At the r2SCAN level, a Si_C-H_i pair in diamond (carbon) (charge +1, C1 symmetry, atom: the defect's H, with 2 C as neighbours) shows a ∠(C–H–C) of 141 deg. According to PBEsol, rutile-phase TiO2 ((001) film strained 25% of the way to the lattice of MoO2, space group I212121, the ideal rutile cell's axes a ≤ b) (remark: the same calculation in r2SCAN+rVV10 missed its lab check; its symmetry isn't settled; r2SCAN+rVV10 missed a lab check of how strain shifts anatase's soft mode; undoped rutile TiO2 comes out much too soft) has an a-axis soft-mode frequency of 101 cm-1, a wavenumber of the soft transverse optical phonon polarised along b of 101 cm-1, a soft-mode frequency ω_s in the c direction of 100 cm-1, a fractional soft-mode contribution to ε_ion along a of 0.18, a soft-mode dielectric strength normalised to the sum over all polar phonons (E ∥ b) of 0.18 and a soft-mode dielectric strength normalised to the sum over all polar phonons (E ∥ c) of 0.96.